DFT results

According to HSE12s, Li2TeI6 (R-3) has a theoretical band gap of 2.64 eV.

At the DFT-HSE06 level, Al3Sc2In2N7 (I4/mmm, tetragonal) ((001) in-plane biaxial strain of -1.5%) shows a theoretical band gap of 1.57 eV.

At the DFT-HSE06 level, RbKH2I4 (I422) (+3% uniaxial strain along [100]) shows a theoretical band gap of 4.65 eV.

According to SOGGA, HfTiCoIn (P4mm, tetragonal) (uniaxial [110] strain of +2%) has a theoretical band gap of 0.00 eV.